DFT results

PBEsol ΔSCF on r²SCAN+rVV10 geometries predicts that a C atom (bonded to O and 2 C; one of 2 alike) of intact adsorbed acetylacetone (enol) on fluorinated m-HfO<sub>2</sub>(001) with 7.6 bridging F/nm² (adsorbate coverage of 0.95 per nm²) (remark: not checked against measurements; one of several forms of this termination; the surface is metastable, as it has a lower form; less sure, as electrons probably drifted into a level that the hole pulls down) has a core-level C 1s binding-energy shift (relative to C bonded to O and 2 C in gaseous Hacac, C-O 1.25 Å, C-C 1.43 to 1.50 Å) of 0.56 eV.
PBEsol ΔSCF on r²SCAN+rVV10 geometries gives a C atom (in C8H17CoN2; bonded to 2 N and C) of the adsorbed product of the step O-H* + Co(iPr-amd)2 → O-Co(iPr-amd)* + HiPr-amd (iPr-amd = N,N'-diisopropylacetamidinato) on α-cristobalite SiO2(101) with 4.9 single silanols per nm² (coverage 0.61 per nm²) (remark: not checked against measurements; the product may have lower forms; less sure, as electrons probably drifted into a level that the hole pulls down) a core-level C 1s binding-energy shift (relative to C bonded to 4 H in gaseous CH4) of 1.07 eV.